{"formula": "SrIrAs", "sg": "P63/mmc", "xc": "HSE12s", "calculated band-gap energy [eV]": 0.00}
{"formula": "MgBe2Se3", "sg": "Cc", "xc": "RS-DDH", "calculated band-gap energy [eV]": 3.83}
{"formula": "Ba5Au2O8", "sg": "I4/mmm", "xc": "HSE12s", "calculated band-gap energy [eV]": 3.13}
{"formula": "Mg2Sc2Ag3Zn", "sg": "P-4m2", "xc": "r2SCAN", "calculated band-gap energy [eV]": 0.00}